crystal & case & method & remark & Huang–Rhys factor in charge state -2, starting from the geometry of charge state -3 & effective vibrational energy ħΩ of the charge -2 state along the -2/-3 configuration coordinate [meV] & Huang–Rhys factor in charge state -3, starting from the geometry of charge state -2 & effective vibrational energy ħΩ of the charge -3 state along the -2/-3 configuration coordinate [meV] \\
\hline
low quartz (SiO$_2$) & Ag dopant on a Si site (AgSi), net spin 1 μB at charge -2 and 0 μB at charge -3, in a metastable form at charge -3 & DFT-HSE06 & an unsure charge correction; one vibration describes it poorly; such values missed their lab check & 70 & 21 & 40 & 31 \\